r2SCAN meta-GGA run on LiSrTa2O7H [Ama2] finished: crystallographic density Dx = 6.57 g/cm³, E_compound − E_competing phases = 20 meV/atom, crystal binding energy relative to isolated atoms = 6.31 eV/atom